First-principles data

At the r²SCAN+rVV10 level, the Ba-In-Bi compound Ba₂In₃Bi₂ (C2/m, #12) shows a R(450 nm) of 52 %, a R(550 nm) of 48 %, a R(633 nm) of 48 % and a R(650 nm) of 49 %.

At the r2SCAN level, ytterbium rhodium germanide (Yb₃Rh₄Ge₁₃) (Pm3̄n, #223) shows a first-neighbor distance r(Rh–Ge) of 2.48 angstrom, a Ge–Ge nearest-neighbor distance of 2.60 angstrom and a first-neighbor distance r(Yb–Ge) of 3.13 angstrom.

According to r2SCAN, the Ta-Ru-Pd-Pt compound TaRuPdPt (Pmmm, #47) has an E_form of -0.5 eV/atom.

According to r2SCAN, the Sc-Ni-Ru-Sn compound Sc₄NiRu₂Sn (R3̄m, #166) has a CIELAB lightness of 69, a CIELAB red-green coordinate a* of 2, a b* coordinate in CIELAB colour space of -4 and a CIELAB chroma of 5.

According to r²SCAN+U, B₄BiCr₃O₁₂ (R32, #155) has a Pugh's ductility index (B/G) of 2.38, a longitudinal speed of sound of 7.64 km s⁻¹, a transverse wave speed cT of 3.96 km s⁻¹, a mean sound speed of 4.43 km s⁻¹, a Debye temp. of 615 K and a κL,min of 1.9 W/mK.

According to r2SCAN, double perovskite Ba₂ErO₆Sb has a modulus of rigidity (G) of 92.1 GPa, an E of 229 GPa, a Poisson's ratio σ of 0.24, a density of 7.41 g/cm^3, a K of 149 GPa and a universal elastic anisotropy index of 0.09.

According to r2SCAN, MgZr4S8 (C2/m) has an optical absorption per unit volume of a small spherical particle in water between 400 and 700 nm of 8.2 μm²/μm³ and an optical absorption per unit volume of a small spherical particle in water between 700 and 1350 nm of 13 μm²/μm³.

At the r2SCAN level, barium yttrium silver sulfide (BaYAgS₃) (Cmcm, #63) shows an energy above hull (E_hull) of 0.0 meV per atom, a cohesive energy Ec of 4.89 eV/atom and a density of 4.87 g/cm^3.

At the r2SCAN level, the Ag-Ga compound Ag₈Ga₃ (C2/m, #12) shows a number of 4d electrons per silver atom in filled states of 9.8, a silver 4d band centre (filled states only, Fermi level at zero) of -5.16 eV, a number of 4s electrons per gallium atom in filled states of 1.4, a gallium 4s band centre (filled states only, Fermi level at zero) of -6.63 eV, a number of 4p electrons per gallium atom in filled states of 2.6 and a gallium 4p band centre (filled states only, Fermi level at zero) of -3.59 eV.

At the r2SCAN level, the Ba-Fe-Al compound BaFe₂Al₉ (P6/mmm, #191) shows a mean Bader charge on barium atoms of 1.18 e, a mean Bader charge on iron atoms of -4.91 e and a mean Bader charge on aluminum atoms of 0.96 e.

At the r2SCAN level, cesium thallium fluoride (Cs₂Tl₃F₅) (C2/m, #12) shows a b-axis hole effective mass of 1.6 m_e, an effective mass of holes at 15° to the bc-plane normal of 1.7 m_e and a mh at 15° to [001] of 12 m_e.

According to r2SCAN, Mn₂Na₃S₆Sb (C2/m, #12) has a size of the spin moment per manganese atom with spin-orbit interaction included of 4.35 μ_B.